Simulation summary

formula; space group; system; method; remark; result
Sr3Cu4Al2; C2/m; (110) surface, 8.0 Å film; r²SCAN; -; "mean distance to the nearest neighbour 2.668 Å; distance between the film's outermost nuclei 7.298 Å; shortest distance between two atoms 2.409 Å"
SrRu2O6; P-31m; -; DFT-LDA; doubtful: it includes the strain energy of another functional's geometry; formation energy -1.81 eV per atom
CaCo5; No. 191; substitutional Hf on the Ca site (HfCa), sublattice concentration 1/6; r²SCAN; -; substitution energy -0.87 eV
ScMnSi; -; (100)-oriented film, thickness t ≈ 8 Å (ordered-cell indices), Cr substitution at the outermost Mn sites; SOGGA; -; "density of states within about 0.2 eV of the Fermi level 0.856 states/eV per atom; spin polarisation near the Fermi level 7.43 %; largest spin moment on one atom 2.486 μB"
(11-20) ZrNbCAs surface; No. 164; 5.0 Å slab; PET-OMat-S (machine-learned potential); -; surface energy 2.00 J/m²
Mg2Sc2Au2AgZn; P-4m2; neutral Sc vacancy, 32-atom cell; SOGGA11; -; density of states within about 0.4 eV of the Fermi level 0.549 states/eV per atom
(100) InAl2P2Sb surface; No. 119; 8.2 Å slab; HSE; -; calculated smallest direct gap 1.842 eV
Sc5IrPt4; P4/mmm; (101) surface, 12.8 Å film; BEEF-vdW; doubtful; density of states within about 0.2 eV of the Fermi level 0.557 states/eV per atom
Ti6Ta2Mo; No. 147; -; r²SCAN; -; "lattice constant a 7.936 Å; lattice constant c 2.827 Å; density 8.023 g/cm³; mean distance to the nearest neighbour 2.681 Å; shortest distance between two atoms 2.664 Å"
D022 NbPd3; No. 139; substitutional Cd on the Nb site (CdNb), dopant: Cd, 11.1%; r²SCAN; -; "lattice constant a 3.917 Å; lattice constant c 8.000 Å; mean distance from the doped site to its 12 nearest neighbours 2.840 Å; change in volume per atom 0.481 %"
CaCo2SiGe; No. 107; neutral N interstitial (N_i), relative to the pure elements, supercell of 25 atoms; DFT-LDA; doubtful: it includes the strain energy of another functional's geometry; formation energy -0.84 eV
RhNiAl2; Fm-3m; (110) surface, 12.4 Å film; HSE; -; density of states within about 0.2 eV of the Fermi level 0.366 states/eV per atom